Computed values

At the r2SCAN+rVV10 level, TeSe [P2] shows a frequency of the highest optical mode at Γ in the computed cell of 208.8 cm^-1.
At the r2SCAN level, the (10-10) surface of SnGe [P63mc] (11.2 Å film, hydrogen-capped) shows a CBM depth below vacuum of 3.8 eV.
At the r2SCAN+D3(BJ) level, Be-site B in alpha-BeBr₂ (25% B) shows a total spin magnetic moment of the cell of 1 Bohr magnetons and a maximum local spin moment of 0.396 Bohr magnetons.
At the r2SCAN level, GeSb₂SnTe₅ [Cm, no. 8] shows an enthalpy of formation of -0.1 eV per atom.
At the LDA level, a neutral Zn vacancy in ZnAl2O4 spinel [Fd-3m] (28-atom cell, from the pure elements) (remark: doubtful: it includes the strain energy of another functional's geometry) shows a defect formation energy of 7.2 eV.
At the PBEsol level, the (100) surface of TiMoN [I-4m2] (8.4 Å film) shows a workfunction of 3.8 eV.
At the PBE level, GeN₂OSi(010) [Cc, no. 9] (5.6 Å film) (remark: doubtful: it includes the strain energy of another functional's geometry) shows a specific surface energy of 1.8 J m-2.
According to LDA, an isolated sheet of Bi₃SbTe₆ [Pm, no. 6] (2 layers) has an ionisation energy of 5.1 eV.
According to PBEsol, Ti-site Sc in Al₆TiW [P4/mmm, no. 123] (1 in 4) (remark: doubtful: it includes the strain energy of another functional's geometry) has a ΔE_sub of 0.3 eV.
At the PBEsol level, Ag₂NiSn [Pmn2₁, no. 31] shows a minimum optical phonon frequency ω_min at the Γ point (imaginary modes negative) of 69.78 cm^-1.
At the r2SCAN+D4 level, a neutral vacancy on the H sublattice (site 2 of 2) in AsCuH₂O₄ [Pna2₁, no. 33] (32-atom cell) shows a calculated largest E_g near the Fermi energy of 0.630 eV and a calculated ε(lowest unoccupied) − ε(highest occupied) of 0.032 eV.
According to PBEsol, Ir substituting for Pt in ZrPtSi [Pnma] (25% Ir) has a unit-cell edge length a of 6.575 Å, a length of lattice vector b of 3.886 Å, a c of 7.513 Å, a doped-site bond distance d_avg, averaged over the 4 nearest neighbours of 2.456 Å and an atomic volume change ΔΩ/Ω_0 of -0.478 %.
According to PBE, Hg-site Au in HgLiMgPd [F-43m, no. 216] (1 in 8) has a ΔE_sub of -0.3 eV.
At the PBE level, the (11-20) surface of BeGeAs2 [P3m1] (3.8 Å film) (remark: doubtful: it includes the strain energy of another functional's geometry) shows a specific surface energy of 0.5 J m-2.
At the LDA level, an isolated sheet of black As (3 layers) shows a density of states within about 0.2 eV of the Fermi energy of 0.066 states/eV per atom.
At the PBEsol level, AgCuSe₃Sn(010) [Cm, no. 8] (6.2 Å film) shows a calculated E_g (direct) of 0.204 eV.